Calculated properties

rev-vdW-DF2 gives the reaction Ni(dmap)* → Ni* + dmap* on Ni/Si-terminated NiSi(010) (axes b < a < c) (dmap: 1-dimethylamino-2-propoxide) a breaking Ni-N bond distance at the TS of 2.92 Å, a modulus of the imaginary harmonic frequency of the transition structure on a rigid slab of 33 cm-1, a q_Bader(ads) at the TS of -1.11 e and an E_ZPE(TS) − E_ZPE(IS) of -0.04 eV.